Formula, System, Theory, Remark, Quadrupole coupling C_Q of ⁷¹Ga [MHz]
amorphous indium-gallium oxide (1:5 In:Ga), "Ga atom (bonded to 5 O; 3.71 Å from the defect) at interstitial H (charge +1; as a hydroxyl; nearest metals Ga at 2.4 Å, Ga at 2.5 Å, Ga at 2.7 Å, Ga at 2.7 Å and In at 3.5 Å)", LAK on r2SCAN geometries, such values missed their lab check; a learned potential made the glass; includes a lasting rearrangement of the glass, -21.3